Calculated properties

1. TlCdCoCl5 (C2/c): r2SCAN+U+rVV10 magnetic moment per atom 0.0 μB per atom
2. K6MgBr8 (Fm-3m): r2SCAN+rVV10 formation energy per atom -1.9 eV per atom
3. Cs6VCl8 (Fm-3m): HSE06 hybrid DFT size of the largest magnetic moment inside any vanadium atomic sphere 2.57 μ_B
4. Y6Ge2SbSe3 (C2/m): r2SCAN+rVV10 lightness in the CIE L*a*b* color space 65, color coordinate a* 2, b* (CIELAB color) 1, CIE 1976 a,b chroma 2
5. Sn5W8O22 (P63/m): r2SCAN+U shifted to the HSE06 gap theoretical onset–gap separation (E<sub>onset</sub> − E<sub>gap</sub>) 0.12 eV, photon energy hν at the 10 per micron onset of direct absorption 2.58 eV, direct absorption coefficient at 589 nm 0.00 per μm, η<sub>max</sub> of an ideal 0.5 μm thick solar cell (direct transitions only) 13.0 %
6. LiZr<sub>2</sub>N<sub>3</sub> (#71): r2SCAN meta-GGA volume per atom 12 Å3/atom
7. MoMnCo<sub>2</sub> (#123): r2SCAN meta-GGA volume-normalized absorption cross section of a small nanosphere in water (400–700 nm) 8.5 μm²/μm³, volume-normalized absorption cross section of a small nanosphere in water (700–1350 nm) 4.7 μm²/μm³
8. CaReO<sub>4</sub> (#60): r2SCAN meta-GGA effective density of states for holes at T = 300 K 3.3e+20 cm⁻³, splitting between the top valence band and the next same-spin band 0.00 eV, energy distance to the opposite-spin VBM 2.99 eV